Task: estimate the PBEsol on r²SCAN geometries result for vacancy-assisted Au migration in TiSi (Pnma) (Ti-site substitution plus Ti vacancy, b < c < a cell convention) (remark: the same calculation in r2SCAN missed its lab check).
Answer: Q at fixed vacancy concentration 2.81 eV